Calculated properties

| formula | space group | case | method | remark | result |
|---|---|---|---|---|---|
| 4H-carborundum | P6_3mc | point defect Nb_Si, 4H polytype, charge 0, spin 1/2, on the quasi-cubic site of Si, about C1 symmetry, nucleus: Si with 4 C at 1.85 to 1.89 Å, 3.11 Å from the atom with the most spin | PBEsol on HSE06 geometries | not fully relaxed | net spin on the atom (in its Voronoi cell) 0.015 electrons |
| adsorbate layer of CH on Ni2Al3(10-11) with Al termination | - | surface cell area 1.21 nm² | optB88-vdW//rev-vdW-DF2 | not checked against measurements; the surface itself rearranges | mean formation energy per adsorbate (9.9 per nm², against CH4(g) and H2(g)) 1.14 eV; mean formation energy per adsorbate (10.8 per nm², against CH4(g) and H2(g)) 1.29 eV |
| Si-terminated C49-TiSi2(021) with one Ti atom 1.3 Å below the surface replaced by Ta | - | axes labelled so that a < c < b | rev-vdW-DF2 | the real surface would probably be partly covered by its own adatoms | height of Ta above the clean surface's top atoms -1.32 Å; displacement of Ta from the lattice site 0.03 Å; distance from Ta to the nearest Si 2.58 Å; distance from Ta to the nearest Ti 3.27 Å; Bader charge of Ta 0.86 e; largest displacement of a host atom 0.05 Å |
| Ge-Si bond oxidation by H2O2 + NH3 in water (SiGe, cluster model Ge(SiH3)2(OH)-SiH3) | - | stepwise oxidation by 1 molar preassociated etchant with 3 added explicit waters | PBE0-D3(BJ)/SMD//B3LYP-D4 | this method missed its lab check | Gibbs energy of the reactant complex relative to the separated reactants (25 °C) 14.3 kJ/mol; Gibbs energy of the first transition state relative to the separated reactants (Si-O forms and H transfer, 25 °C) 44.2 kJ/mol; Gibbs energy of the intermediate relative to the separated reactants (with the bond whole, 25 °C) 38.2 kJ/mol; Gibbs energy of the second transition state relative to the separated reactants (Ge-O forms, Ge-Si breaks and O-O breaks, 25 °C) 49.6 kJ/mol; Gibbs energy of the product complex relative to the separated reactants (25 °C) -402.1 kJ/mol |
| single Au adatom at an A step (with a square microfacet) of Ag(111) | - | - | transition-state theory on r²SCAN+rVV10 | this method missed its lab check on barriers; the prefactor is assumed, and may be tenfold off | rate per path of descending the step by exchange (25 °C) 5e+08 s⁻¹; rate per path of descending the step by exchange (100 °C) 2.4e+09 s⁻¹; rate per path of descending the step by exchange (250 °C) 1.4e+10 s⁻¹; rate per path of descending the step by exchange (400 °C) 3.7e+10 s⁻¹ |
| Ga2O3 (amorphous) | - | O atom (neighbours Ga at 1.91 Å (which has 5 O), Ga at 1.93 Å (5 O), Ga at 1.94 Å (5 O)), no defects, quench #5, broadening = 1 eV, energy calibrated to expt. ZnO peak | r²SCAN with half a core hole | such values missed their lab check; a learned potential made the glass | onset of the O K-edge absorption (where the cross-section reaches 0.25 Mb) 532.55 eV; centroid of the O K-edge absorption (over 528 to 548 eV) 539.48 eV; peak energy of the O K-edge absorption (1st of 5 peaks) 535.2 eV; peak energy of the O K-edge absorption (2nd of 5 peaks) 536.7 eV; peak energy of the O K-edge absorption (3rd of 5 peaks) 540.0 eV; peak energy of the O K-edge absorption (4th of 5 peaks) 543.0 eV |
| neutral aqueous hydrolysis of Si(OH)F2–OSiH3 (a cluster mimicking SiO2) at the Si–O bond | - | pure water, 6 explicit water molecules added, associative alternative to the lowest pathway identified | ωB97M-V/SMD//B3LYP-D4 | this method missed its lab check | Gibbs energy barrier at 25 °C (largest rise from the reactants or any minimum reached first) 37.0 kJ/mol |
| Mo3Al | Pm-3n | Na diffusing by the vacancy mechanism, Mo-site substitutional–vacancy pair, vacancy also on the Mo site | DFT-r2SCAN | this method missed its lab check; an upper bound | activation energy of diffusion at a fixed vacancy concentration 2.52 eV |
| non-crystalline In-Ga oxide of metal composition In:Ga = 1:5 | - | O atom (neighbours Ga at 1.93 Å (which has 5 O), Ga at 1.96 Å (4 O), In at 2.10 Å (6 O), In at 2.28 Å (6 O); 3.58 Å from the defect) at an O vacancy (charge +2; the missing O was bonded to 3 Ga; nearest metals Ga at 1.6 Å, Ga at 2.4 Å, Ga at 3.1 Å, In at 3.3 Å and Ga at 3.6 Å), broadening of 1 eV, energy axis shifted so the ZnO peak matches experiment | r²SCAN with a full core hole | not checked against measurements; a learned potential made the glass; includes a lasting rearrangement of the glass | peak cross-section of the O K-edge absorption (1st of 4 peaks) 1.25 Mb; peak cross-section of the O K-edge absorption (2nd of 4 peaks) 0.81 Mb; peak cross-section of the O K-edge absorption (3rd of 4 peaks) 0.69 Mb; peak cross-section of the O K-edge absorption (4th of 4 peaks) 0.44 Mb |
| near-interfacial H_i defect in the a-HfO2/single-layer WSe2 heterostructure | - | 5.3 Å inside a-HfO2 from interface 1, coordinated by 1 O (q = +1) or 3 Hf (q = -1) | r²SCAN+rVV10 | one site in one model; one charge is only metastable; the same calculation in HSE06 missed its lab check | transition level above valence band of monolayer WSe2 (0/-1) -0.26 eV |
| gaseous WCl4(OiPr)2 | - | name: tetrachlorodiisopropoxotungsten | ωB97M-V//ωB97X-D3(BJ) | not checked against measurements; far from the other functionals | vertical electron affinity 3.34 eV; adiabatic electron affinity 3.63 eV; anion vertical detachment energy 3.83 eV |
| monoclinic hafnium dioxide | P2_1/c | Ca_Hf–Cu_i, charge state +2, total spin 1/2, approximate point group C1 | DD-PBE0 on HSE06 geometries | - | net spin on all the Ca atoms 0.01 electrons; net spin on all the Cu atoms 0.00 electrons; net spin on all the Hf atoms -0.03 electrons; net spin on all the O atoms 1.03 electrons |
| reaction Cu(hfac)(vtms)* → Cu(hfac)* + vtms* on Al-terminated θ-CuAl2(001) precovered with 21.9 Cu per nm² | - | 1.83 nm² cell, hfac: hexafluoroacetylacetonate, vtms: vinyltrimethylsilane, SiC5H12 | rev-vdW-DF2 | the surface itself rearranges; counts from the reactant's rearranged layer; the layer is metastable | Cu-C distance in the transition state (breaking bond) 2.54 Å; magnitude of the transition state's imaginary frequency (rigid slab) 51 cm-1; net Bader charge on the adsorbate in the transition state -0.84 e; zero-point correction to the forward barrier -0.03 eV |
| second transition state of Zr-O bond breaking during aqueous etching of ZrO2 with HCl (modeled by the Zr(OH)F2-OZr(OH)3 cluster) | - | 3 further explicit waters, etchant at 1 mol/L, its parts already together, a path on which the metal first binds the new group; at this point: Zr-O breaks | ωB97M-V/SMD//B3LYP-D4 | - | Zr-O Wiberg bond order (bond to the leaving group) 0.04; intrinsic atomic orbital charge on the central Zr 1.76 e; intrinsic atomic orbital charge on the leaving O -0.83 e |
| α-aluminium oxide | R-3c | point defect Ru_Al, charge +1, spin 1, about C1 symmetry, nucleus: Al with 6 O at 1.83 to 2.02 Å, 2.85 Å from the atom with the most spin | r²SCAN on HSE06 geometries | the isotropic part lacks core polarization | isotropic ²⁷Al hyperfine coupling a 7.67 MHz; axial ²⁷Al hyperfine coupling b (A∥ = a + 2b) 0.96 MHz |
| elemental tantalum | Im-3m | Ga diffusing by the vacancy mechanism, Ta-site substitutional–vacancy pair, vacancy also on the Ta site | optB86b-vdW on r²SCAN geometries | the same calculation in r2SCAN missed its lab check on differences between solutes | activation energy of diffusion with equilibrium vacancies 3.64 eV; activation energy of diffusion at a fixed vacancy concentration 0.45 eV |
| gaseous TaCl4(OCH2CF3) | - | name: tetrachloro(2,2,2-trifluoroethoxo)tantalum | binary-encounter-Bethe (BEB) theory on G0W0 levels//ωB97X-D3(BJ) | not checked against measurements | total electron-impact ionization cross section at 12 eV 0.167 Å²; total electron-impact ionization cross section at 15 eV 2.47 Å²; total electron-impact ionization cross section at 20 eV 7.93 Å²; total electron-impact ionization cross section at 30 eV 16.3 Å²; total electron-impact ionization cross section at 50 eV 23.7 Å²; total electron-impact ionization cross section at 70 eV 25.7 Å² |
| C on O's site with added H near the interface of amorphous Al2O3 on amorphous In3GaZn2O8 | - | 5.3 Å into the amorphous In3GaZn2O8 from interface 1 | DFT-r2SCAN | one site in one model; one charge is only metastable; the glass itself may hold the carrier; the passivant doesn't stay bonded at the defect; includes a wider rearrangement of the stack; an unsure charge correction; its depth differs with its charge; the same calculation in HSE06 missed its lab check | transition level above valence band of amorphous In3GaZn2O8 (+7/+5) 1.34 eV |
| diffusion of the pair of substitutional As and a vacancy on Si sites along the (112)[1-10] symmetric tilt grain boundary in C11b MoSi2 | - | - | DFT-r2SCAN | not checked against measurements | migration barrier (along [1-10]) 2.20 eV; migration barrier (along [11-1]) 2.78 eV; migration barrier in the easiest direction minus the bulk's 1.29 eV; migration barrier in the easiest direction minus the bulk's, plus the segregation energy -0.59 eV |
| amorphous Ga-Zn oxide (Ga:Zn = 1:2) | - | O atom (bonded to 4 Zn; 3.89 Å from the defect) at an O vacancy holding one H (charge -1; as H on metal; the missing O was bonded to 1 Ga and 3 Zn; nearest metals Zn at 1.8 Å, Zn at 1.9 Å, Zn at 1.9 Å, Ga at 2.3 Å and Zn at 3.2 Å) | DFT-r2SCAN | such values missed their lab check; a learned potential made the glass; metals trap two of the electrons, and in HSE06 such forms are almost never as stable as charge +1 | quadrupole coupling C_Q of ¹⁷O 2.35 MHz; field-gradient asymmetry η 0.67 |
| aqueous cleavage of the Si-O bond of SiF-O at a corner of the cube Si8O12, whose other corners bear H (a cluster model of SiO2) by HF2⁻ | - | 1 M etchant, 3 more waters treated explicitly, associative channel | ωB97M-V/SMD//B3LYP-D4 | this method missed its lab check; the change with temperature is unreliable | Gibbs energy barrier at 80 °C (largest rise from the reactants or any minimum reached first) 53.9 kJ/mol; log10 of the Eyring rate per bond in s⁻¹ (80 °C, 1 mol/L of etchant) 4.9 |
| gas-phase reaction Hf(vinyl)(OMe)3 → Hf(OMe)3 + vinyl | - | - | a collision-limit estimate on ωB97M(2)//PBE0-D3(BJ) | not checked against measurements | log10 of an upper bound on the high-pressure rate constant in s⁻¹ (200 °C) -20.1; log10 of an upper bound on the high-pressure rate constant in s⁻¹ (300 °C) -13.2; log10 of an upper bound on the high-pressure rate constant in s⁻¹ (400 °C) -8.3 |
| amorphous Ga-Zn oxide (Ga:Zn = 2:1) | - | O atom (bonded to 2 Ga and 1 Zn; 3.73 Å from the defect) at interstitial H (charge -1; as a hydroxyl; nearest metals Ga at 2.4 Å, Zn at 2.5 Å, Zn at 3.1 Å, Ga at 3.1 Å and Zn at 3.2 Å) | LAK on r²SCAN geometries | such values missed their lab check; a learned potential made the glass; it may ionize in a larger cell; metals trap two of the electrons | quadrupole coupling C_Q of ¹⁷O 5.09 MHz |
| non-crystalline In-Zn oxide of metal composition In:Zn = 1:2 | - | O atom (bonded to 1 In and 3 Zn at 1.93 to 2.21 Å), melt-quench model no. 5, without defects | DFT-r2SCAN | such values missed their lab check; a learned potential made the glass; the sign means little, as η is near 1 | quadrupole coupling C_Q of ¹⁷O 2.08 MHz; field-gradient asymmetry η 0.99 |